Calculated properties

formula & functional & remark & thermodynamic threshold (T = 0 K) [eV] \\
\hline
gas-phase dissociative ionization e⁻ + SiH3(CH2SiMe3) → SiH2(CH2SiMe3) + H⁺ + 2 e⁻ & B2GP-PLYP-D3(BJ)//ωB97X-D3(BJ) & not checked against measurements & 17.38 \\
gas-phase dissociative ionization e⁻ + AlCl(NEt2) → Al(NEt2) + Cl⁺ + 2 e⁻ & ωB97M-V//ωB97X-D3(BJ) & not checked against measurements & 16.19 \\
the gas-phase dissociative ionization e⁻ + POBr → PO⁺ + Br + 2 e⁻ & r2SCAN-D4//ωB97X-D3(BJ) & not checked against measurements & 11.84 \\
the gas-phase dissociative ionization e⁻ + NOI → NI⁺ + O + 2 e⁻ & B2GP-PLYP-D3(BJ)//ωB97X-D3(BJ) & not checked against measurements & 15.39 \\